dehydrated a-SiO2 surface carrying free OH groups (1.4 per nm²) alongside strained, exposed Si atoms, O atom (bonded to 2 H, and to Si of the surface; donating an H bond to O) of intact adsorbed H2O, surface coverage 0.69 nm⁻² | r2SCAN+rVV10 (remark: one small patch, and a learned potential made the glass; the surface is metastable, as it has a lower form; at best metastable, as a reacted form is lower) | length of the shortest oxygen–hydrogen bond: 0.97 Å | max. O-H bond distance: 1.01 Å | O(adsorbate)-Si(surface) bond distance: 1.81 Å | H···O hydrogen-bond length (as donor): 1.65 Å | z − z(top heavy atom of the adsorbate-free surface): 0.2 Å
OH-terminated amorphous InGaZnO4 (6.9 OH nm⁻²), surface O atom (bonded to 2 H and 2 Zn; donating an H bond to F, donating an H bond to O; 0.1 Å below the adsorbate-free surface's top heavy atom) beside reacted MoF6 (turned into F6MoO (with O from the slab, on In and Zn)), surface coverage 0.86 nm⁻² | r2SCAN+rVV10 (remark: one small patch, and a learned potential made the glass; the surface is metastable, as it has a lower form; other products may be lower) | length of the shortest oxygen–hydrogen bond: 0.99 Å | max. O-H bond distance: 1.01 Å | length of the shortest oxygen–zinc bond: 2.10 Å | max. O-Zn bond distance: 2.23 Å | H···O hydrogen-bond length (as donor): 1.64 Å | H···F hydrogen-bond length (as donor): 1.65 Å
(OH + H)/Si(100)-(2×1) (one pair per dimer, all OH on one side of the row), surface O atom (bonded to 2 H and Si; donating an H bond to O; level with the adsorbate-free surface's top heavy atom) beside reacted HBr (split into Br (with no bond to the surface) and H (on O)), surface coverage 0.85 nm⁻² | r2SCAN+rVV10 (remark: other products may be lower) | length of the shortest oxygen–hydrogen bond: 0.98 Å | max. O-H bond distance: 1.13 Å | O-Si bond distance: 1.77 Å | H···O hydrogen-bond length (as donor): 2.06 Å
hydroxylated wurtzite ZnO(0001) (5.6 bridging OH/nm²), surface O atom (bonded to 2 H and Zn; donating 2 H bonds to O; 0.6 Å above the adsorbate-free surface's top heavy atom) beside reacted SiMe3Cl (split into C3H9Si (on O) and Cl (on Zn)), surface coverage 0.92 nm⁻² | r2SCAN+rVV10 (remark: the slab has an unscreened polarization field; other products may be lower) | length of the shortest oxygen–hydrogen bond: 0.99 Å | max. O-H bond distance: 1.02 Å | O-Zn bond distance: 2.02 Å | shortest H···O distance as hydrogen-bond donor: 1.57 Å